Simulation summary

## Ir₂LaB₂N (No. 139), +1.6% uniaxial strain along [001]
r²SCAN results
a-axis length: 3.873 Å
lattice parameter c: 10.29 Å
volumetric mass density: 12.02 g/cm^3
mean nearest-neighbor separation: 1.942 Å
smallest first-neighbour distance of nitrogen: 1.492 Å
maximum first-shell bond length around nitrogen: 1.492 Å

## GaO (No. 71)
PBEsol results
a-axis length: 3.277 Å
cell parameter along the b axis: 3.975 Å
lattice parameter c: 8.237 Å
volumetric mass density: 5.306 g/cm^3
mean nearest-neighbor separation: 1.952 Å
smallest first-neighbour distance of oxygen: 1.952 Å